Simulation summary

amorphous Al₂O₃ with 7.2×10¹⁴ OH/cm², reaction Mo(CO)6 → Mo(CO)5* + CO at a full inhibitor layer of trimethoxy(phenyl)silane (bound by SiPh(OMe)3 + H* → SiC8H11O2* + CH4O; 1.8 per nm²), less one molecule per cell,, in-plane cell area 1.11 nm², pressure of the gas 10 Pa by transition-state theory on r²SCAN+rVV10 (remark: not checked against measurements; one patch of a glass that a learned potential made; the slab has a lower form; with estimated vibrations) -> Arrhenius activation energy referenced to the adsorbed state at 250 °C 1.20 eV, log10 A (s⁻¹), reaction from the adsorbed state, 250 °C 13.1, log10 k_fwd (k_fwd in s⁻¹, adsorbed reactant) at 250 °C 1.6, decadic logarithm of the reverse reaction rate constant, k in s⁻¹, at 250 °C 7.4, log10 of the reactive sticking probability at 250 °C -8.6
amorphous HfO2 with 6.7 F per nm², reaction F* + HfCl4 → Cl* + HfFCl3, 1.19 nm² cell, gas at 10 Pa by transition-state theory on ωB97M-V//r²SCAN+rVV10 (remark: r2SCAN+rVV10 missed its lab check on sticking probabilities; includes a rearrangement of the surface; one patch of a glass that a learned potential made; the saddle may be that of another motion; the slab has a lower form) -> Arrhenius activation energy referenced to the adsorbed state at 250 °C 0.92 eV, log10 k_fwd (k_fwd in s⁻¹, adsorbed reactant) at 250 °C 3.9, log10(r_fwd / s⁻¹) per site at 250 °C, reverse reaction neglected 3.7